Simulation summary

Within rev-vdW-DF2, a parallel bilayer of CdI2-type ZnCl2 on GaS midway between AbbA BcA and AbbA CaB stacking (sites labeled bottom to top, uppercase for anions and lowercase for cations, strained to the same lattice parameter) (remark: not checked against measurements) is found to have an interlayer sliding energy relative to the AbbA BcA registry of 11.09 meV per unit cell, an interlayer spacing d (between the facing atomic planes) of 3.221 Å and an electrostatic potential of the top vacuum region relative to the bottom one of 68.7 mV.
a bilayer of ZrSSe (Se-Zr-S from the bottom) on GaSe midway between AbbA BcA and AbbA CaB stacking (sites lettered from the bottom, anions in capitals, strained to a common lattice) was studied in optB86b-vdW (remark: not checked against measurements; sensitive to the choice of valence shells), where its interlayer sliding energy relative to the AbbA BcA registry equals 20.78 meV per unit cell and its interlayer spacing d (between the facing atomic planes) equals 3.235 Å.
Within optB86b-vdW, a parallel bilayer of CdI2-type ZnBr2 on GaSe midway between AbbA BcA and AbbA CaB stacking (sites labeled bottom to top, uppercase for anions and lowercase for cations, strained to the same lattice parameter) (remark: not checked against measurements; sensitive to the choice of valence shells) is found to have an interlayer sliding energy relative to the AbbA BcA registry of 13.12 meV per unit cell and an interlayer spacing d (between the facing atomic planes) of 3.363 Å.